Y2CN3Br (Cmmm), O substituting for N (next to 1 C), 8.33% O / LDA (remark: doubtful: the moment doesn't fit the electron count, so bands are partly filled on this k-mesh) / net magnetic moment of the simulation cell (spin only) 0.701 μB / maximum local spin moment 0.063 μB